Computed values

Dy(HCO2)3 [R3m, No. 160]
functional: r2SCAN+rVV10
highest AO figure of merit for longitudinal acoustic waves: 1.14 10⁻¹⁵ s³/kg
Brillouin figure (n⁷p²/ρv)_max: 72.0 10⁻⁹ m² s/kg
dn_avg/dP: 3.60 10⁻³ per GPa
stress-optical constant C_max: 5.81 per TPa

Ag2GaAlS4 [I-4]
functional: r2SCAN+rVV10
bulk modulus B_0: 72 GPa